Calculated properties

Task: estimate the r²SCAN+rVV10 result for C₁₀H₁₀Br₂N₆O₂Zn in P2₁/m, no. 11.
Answer: calculated direct band gap 2.42 eV

Task: estimate the HSE06 hybrid DFT result for C₁₄H₂₆AuF₆N₁₀Ni₂O₄P in P1̄, no. 2.
Answer: calculated direct band gap 3.84 eV and calculated SOC-corrected band gap 3.85 eV